Computed values

* Ba1 Ni1 S2 [P4/nmm, No. 129]: r2SCAN meta-GGA D$_{calc}$ 4.82 g/cm3, atomisation energy per atom 4.58 eV/atom [experimental value: density 4.93 g/cm³ (tetragonal, single crystal, from cell volume, X-ray)]
* K2 O3 V1 [Cmcm, No. 63]: r²SCAN+U D$_{calc}$ 3.18 g/cm3
* CrVWO6 [P42nm]: r2SCAN meta-GGA D$_{calc}$ 6.77 g/cm3, signed distance to the hull of all other phases (positive above) -2 meV atom⁻¹, atomisation energy per atom 6.16 eV/atom
* zinc(II) oxide (ZnO) [Pnma, No. 62]: DFT (PBE) D$_{calc}$ 4.79 g/cm3, signed distance to the hull of all other phases (positive above) 69 meV atom⁻¹, atomisation energy per atom 3.47 eV/atom [experimental value: ZnO (P63mc): cohesive energy 728.18 kJ/mol (atomisation enthalpy at 298 K); ZnO (zincite, P63mc): density 5.68 g/cm³ (specific gravity)]
* Be2 H7 La1 [Cm, No. 8]: DFT (PBEsol) D$_{calc}$ 3.26 g/cm3
* Br1 F2 [P1, No. 1]: r²SCAN+rVV10 D$_{calc}$ 3.71 g/cm3, signed distance to the hull of all other phases (positive above) 46 meV atom⁻¹, atomisation energy per atom 1.89 eV/atom
* Cl5 O3 P1 S1 [P1, No. 1]: r²SCAN+D4 D$_{calc}$ 2.07 g/cm3
* LiCo(SO4)F [P-1]: r²SCAN+U D$_{calc}$ 3.39 g/cm3, signed distance to the hull of all other phases (positive above) 6 meV atom⁻¹
* Au6 Be1 Si1 [R$\bar{3}$, No. 148], spin-restricted: r2SCAN meta-GGA D$_{calc}$ 14.82 g/cm3, atomisation energy per atom 3.57 eV/atom, Fermi-level density of states 0.343 per eV per atom
* Fe1 Sb1 Ti1 [F$\bar{4}$3m, No. 216]: DFT (PBE) D$_{calc}$ 7.06 g/cm3, signed distance to the hull of all other phases (positive above) -16 meV atom⁻¹, atomisation energy per atom 4.66 eV/atom, Fermi-level density of states 0.83 per eV per atom
* NaCr2O5 [C2/c]: r2SCAN meta-GGA D$_{calc}$ 3.72 g/cm3, signed distance to the hull of all other phases (positive above) 64 meV atom⁻¹, atomisation energy per atom 4.85 eV/atom, Fermi-level density of states 0.34 per eV per atom
* Au1 Ir1 Ti2 [Fm$\bar{3}$m, No. 225]: r2SCAN meta-GGA D$_{calc}$ 12.61 g/cm3, signed distance to the hull of all other phases (positive above) 177 meV atom⁻¹, atomisation energy per atom 5.51 eV/atom, Fermi-level density of states 1.11 per eV per atom
* Ba2MgZnGe2 [P-4m2]: r2SCAN meta-GGA D$_{calc}$ 5.13 g/cm3, signed distance to the hull of all other phases (positive above) 35 meV atom⁻¹, atomisation energy per atom 3.09 eV/atom, Fermi-level density of states 0.11 per eV per atom
* F6 Mn1 Ni1 [R$\bar{3}$, No. 148]: r²SCAN+U D$_{calc}$ 4.12 g/cm3, signed distance to the hull of all other phases (positive above) -75 meV atom⁻¹
* Be1 In2 S4 [I$\bar{4}$2m, No. 121]: r2SCAN meta-GGA D$_{calc}$ 3.81 g/cm3
* Ag1 La1 O6 Ti2 [R32, No. 155]: r2SCAN meta-GGA D$_{calc}$ 6.25 g/cm3, signed distance to the hull of all other phases (positive above) 46 meV atom⁻¹, atomisation energy per atom 6.30 eV/atom